DFT results

The solute W on the (111) surface of Cu (Fm-3m) (unreconstructed, with the B step (close-packed, with a triangular microfacet), on the vicinal (332) surface with terraces 11.7 Å wide, one W per 7.6 Å of step, with W in place of a top-layer Cu atom in the terrace's middle) was studied in GGA-PBEsol, where its local magnetic moment on W equals 0.0 Bohr magnetons.